| formula | space group | theory | calculated E_gap [eV] |
|---|---|---|---|
| NaLi2InP2 | I-42d | r2SCAN+rVV10 | 1.7 |
| Si3OCl4 | P21/m | HSE | 2.1 |
| Sr3Ag4Te | R-3m | r2SCAN+rVV10 | 0.0 |
| PO2 | Fdd2 | HSE | 4.8 |
| SbCl | P21/m | HSE | 0.0 |
| InSn2IBr4 | I4/mcm | HSE | 2.2 |
| ScNbN2 | P63/mmc | r²SCAN | 0.1 |
| CeSiO4 | I41/amd | HSE | 3.2 |